DFT results

Within PBEsol ΔSCF on HSE06 geometries, an As atom (bonded to 1 Si at 2.42 Å, 1 Ga at 2.48 Å and 1 In at 2.67 Å; bonded to the added Si; 0.5 Å into the In0.5Ga0.5As from the interface) at a Ga dangling bond (backed by three As) with Si in place of the Ga (charge +1; spin moment 1 μB; 1.0 Å into the In0.5Ga0.5As from the interface) in a stack of Al₂O₃ film on the In₀.₅Ga₀.₅As(110) substrate (remark: atoms' shifts narrowly missed their lab check; one small model of the interface; the alloy is an ordered stand-in; the mean of any spin-split line) is found to have an As 3d XPS chemical shift relative to the average binding energy inside defect-free In₀.₅Ga₀.₅As of 0.26 eV.

Within HSE06 ΔSCF on r²SCAN geometries, the Si-As pair (Si_B–As_B) in c-BAs (charge -1, atom: As with 3 B at 2.04 to 2.06 Å and 1 As at 2.72 Å, bonded to the defect's own As) (remark: such values missed their lab check; one k-point can split like atoms by about 0.3 eV) is found to have an E_B(As 3d) − E_B(As 3d, perfect crystal) of -1.51 eV.